First-principles data

Compound  Symmetry  Case  Functional  Remark  Result
stannite Cu₂HgSiTe₄  I4̄2m  (101) surface plane  r2SCAN+rVV10  -  surface energy 0.49 J/m²
Fm-3m NaCl(100) on Fm-3m Rb2Se(110)  -  -  r2SCAN+rVV10  -  work of separation 0.298 J/m²; shortest distance across 2.93 Å; interface dipole 0.439 eV
bcc Nb(100) deposited on GaSe(0001) (P6₃/mmc), lattice match 2  -  -  r2SCAN+rVV10 with HSE06 band edges  this method failed a lab check: a barrier's change between two metals on one substrate  electron barrier 1.38 eV; hole barrier 0.417 eV
Pa-3 PtAs2(100) on Cmce Ba2PdF6(100)  -  -  r2SCAN+rVV10 with HSE06 band edges  -  valence offset (film less substrate) 2.72 eV
SiO₂(101) (P4₁2₁2) with an orthorhombic CuTe(001) overlayer  -  -  r2SCAN+rVV10  -  shortest distance across 2.01 Å; interface dipole -2.77 eV
P63/mmc Re(0001) on R-3m Ba3As2O8(0001), fit 2  -  -  r2SCAN+rVV10  -  shortest distance across 2.21 Å; interface dipole 3.53 eV
Co5Rh4  I4/mmm  -  r2SCAN meta-GGA  -  volume 12.5 Å³ per atom
trigonal Sm₂O₂S(0001) with a fcc Au(111) overlayer  -  -  r2SCAN+rVV10  -  shortest distance across 2.44 Å; interface dipole 1.11 eV
cubic Gd₂O₃(110) with a rhombohedral LiTaO₃(112̄0) overlayer  -  -  r2SCAN+rVV10  -  work of separation 2.19 J/m²; shortest distance across 1.93 Å; interface dipole 1.59 eV
rhombohedral FeBO₃(101̄1) with a tetragonal SnO₂(100) overlayer  -  -  r2SCAN+rVV10  -  work of separation 1.33 J/m²; shortest distance across 1.43 Å; interface dipole 0.522 eV
Sn₃Re/amorphous ZrO₂ stack  -  -  r2SCAN with HSE06 band edges  a learned potential made the glass; doubtful  hole barrier 3.61 eV
orthorhombic Cr₃C₂(101) with a cubic NdSe(100) overlayer  -  -  r2SCAN+rVV10  -  work of separation 2.51 J/m²; shortest distance across 2.36 Å; contact potential -1.93 eV